DFT results

compound, system, theory, remark, "core-level Hf 4f7/2 binding energy (from the vacuum level of the adsorbate-free surface, calibrated to one measured line) [eV]"
fluorinated monoclinic HfO₂(001) surface with 7.6 bridging F atoms per nm², "surface Hf atom (bonded to 4 O and 2 F, and to O of the adsorbate; 1.0 Å below the adsorbate-free surface's top heavy atom) beside intact adsorbed acetic acid, coverage 0.95 × 10¹⁴ cm⁻²", HSE06 ΔSCF on r2SCAN+rVV10 geometries, "its lab check passed, but had no case like this; one of several forms of this termination; the surface is metastable, as it has a lower form; its calibration, in a metal, may not carry over; less sure for a transition metal in a compound", 22.90